Simulation summary

PBEsol predicts that a (100)-oriented film of CoZr2Sc (thickness: approx. 9 Å, indexing: ordered cell, substitution: Ir for outermost Co) has a magnetization M of 0.0 μB per atom.
rev-vdW-DF2 gives V_W⁰ (site 3 of 4) in W4NbTa2 in Cm (vs. pure elements, 28 atoms/cell) (remark: doubtful: it includes the strain energy of another functional's geometry) a defect formation energy of 4.1 eV.
HSE06+D3(BJ) predicts that I_Se (site 2 of 4) in ordered Hf0.5Zr0.5SnSe4 in P-3m1 (1 out of 24) (remark: doubtful) has a calculated largest energy gap near the Fermi level of 0.667 eV, a total spin magnetic moment of the cell of 0.500 μ_B and a largest local spin magnetic moment μ_spin of 0.048 μ_B.
HSE06 predicts that the (1 0 0) surface plane of ordered Cd0.5Zn0.5S in P-4m2 (film 5.9 angstroms in thickness) has a calculated direct gap Eg,dir of 2.926 eV.